the reaction SiF2I* → SiF2* + I* on Si/Ti-terminated C54-TiSi2(131) (axes a < b < c) | rev-vdW-DF2 (remark: this method missed its lab check) | activation energy (Ea) relative to the adsorbed reactant state 0.03 eV
aqueous cleavage of the Si-O bond of Si(CH3)2-O in the ring Si(CH3)2O(SiH2O)2 (a cluster model of a low-k organosilicate) by F⁻, associative pathway, 3 additional explicit waters, etchant concentration 1 mol/L | ωB97M-V/SMD//B3LYP-D4 (remark: this method missed its lab check) | complexation free energy at 25 °C (reactant complex minus separated reactants) 37.7 kJ/mol | free energy of the Si–F bond-forming transition state TS1 relative to the isolated reactants at 25 °C 60.7 kJ/mol | ΔG of the adduct intermediate with respect to the separate reactants at 25 °C 54.4 kJ/mol | G_rel(TS2) at 25 °C (Si–O bond rupture, isolated reactants = 0) 64.2 kJ/mol | Gibbs free energy change from the separated reactants to the product complex at 25 °C 34.0 kJ/mol
wurtzite AlN with In on 4.17% of the cation sites and Y on 4.17% of the cation sites, stress-free, one quasi-random Al44In2Y2N48 cell | r²SCAN+rVV10 | open-circuit LA velocity along c, vL^D 10.22 km/s
Al on In's site with added H near the interface of amorphous HfO2 on amorphous In3GaZn2O8, 3.3 Å into the amorphous In3GaZn2O8 from interface 1 | HISS (remark: one site in one model; includes a wider rearrangement of the stack; its depth differs with its charge; not checked against measurements) | H binding energy with EF at the valence band edge of a-In3GaZn2O8 (free-atom reference, positive = bound) 5.07 eV
gas-phase reaction PCl2(NH2) → PCl2 + NH2 | a collision-limit estimate on CCSD(T)//PBE0-D3(BJ) (remark: not checked against measurements) | log10 of an upper bound on the high-pressure rate constant in s⁻¹ at 200 °C -18.7 | log10 of an upper bound on the high-pressure rate constant in s⁻¹ at 300 °C -12.3 | log10 of an upper bound on the high-pressure rate constant in s⁻¹ at 400 °C -7.9
Si0.75Ge0.25(001) 2×1, Cl-covered, strained to Si, −1.0%, reaction SiCl2(g) + Cl* → SiCl3* (insertion in a surface bond) at a surface Si atom, surface supercell of 2.36 nm² | HSE06-D3(BJ)//r²SCAN+rVV10 (remark: not checked against measurements; one random arrangement of the alloy) | reactant adsorption energy (negative if bound) -0.36 eV | reaction energy relative to the separated reactants -1.77 eV
Si(110) covered with hydrogen except at the reacting site, band of the antisymmetric Si-H stretch of SiH2 bonded to Cl and Ge (one mode per cell) at the reacting site after the step SiH2Cl2(g) → SiH2Cl* + Cl* (at two bonded surface atoms (bare Ge and bare Ge)), simulation cell of 1.3 nm² | rev-vdW-DF2 (remark: the product may have lower forms) | average length of the stretching bonds 1.489 Å
CaPtGe2 (space group Immm), r2SCAN structure, axes a < b < c | r²SCAN + Boltzmann transport with a constant relaxation time (remark: this method missed its lab check on Hall coefficients for a constant mean free path; a component's sign depends on the scattering that is assumed; so anisotropic that a polycrystal's value can lie far from the mean) | 295 K ordinary Hall coeff. (low field, B along a, − for electrons, + for holes) -2.75 ×10⁻¹⁰ m³/C | weak-field ordinary Hall coefficient at 295 K with the magnetic field along the b axis 1.85 ×10⁻¹⁰ m³/C | 295 K low-field ordinary Hall coefficient (B along c, electrons negative, holes positive) 0.509 ×10⁻¹⁰ m³/C | direction-averaged ordinary low-field Hall coefficient RH at 295 K (negative for electrons) -0.129 ×10⁻¹⁰ m³/C
Si2N2O (space group Cmc21), interstitial H, charge +1, atom: Si with 1 O at 1.61 Å and 3 N at 1.70 to 1.83 Å, 2.2 Å from the defect | r²SCAN ΔSCF (remark: such values missed their lab check; the frozen core may make Si's shifts 10 to 20% too large) | Si 2p core-level shift (CLS) referenced to the ideal bulk crystal 1.22 eV | initial-state term of ΔEB(Si 2p) (defective minus perfect crystal) 1.23 eV | final-state contribution to the Si 2p core-level shift relative to the perfect crystal -0.01 eV
gas-phase reaction YCl2(NHtBu) → YCl2 + NHtBu | a collision-limit estimate on r²SCAN-D4//PBE0-D3(BJ) (remark: not checked against measurements) | log10 of an upper bound on the high-pressure rate constant in s⁻¹ at 200 °C -22.6 | log10 of an upper bound on the high-pressure rate constant in s⁻¹ at 300 °C -15.2 | log10 of an upper bound on the high-pressure rate constant in s⁻¹ at 400 °C -10.0
F at an interstitial site in amorphous In-Ga-Zn oxide (In:Ga:Zn = 2:1:3 at. ratio), site where it relaxes to a fluoride ion in the -1 charge state, F coordinated to two Zn (2.13, 2.21 Å) and one In (2.21 Å), Fermi level at the CBM, referenced to ½F2 | HISS (remark: a learned potential made the glass; not checked against measurements; one site in one model) | energy of formation for charge state -1 -3.79 eV
O_i in a-InGaZnO4, at a site where it rests at charge 0 as a peroxide ion, with O bonded to Zn at 2.05 Å, Ga at 2.07 Å, and O bonded to Ga at 1.95 Å, Zn at 2.10 Å, In at 2.28 Å | r2SCAN (remark: a learned potential made the glass; not checked against measurements, and a related check on crystals missed; one site in one model) | charge-state transition level (0/2-) referenced to the VBM 0.29 eV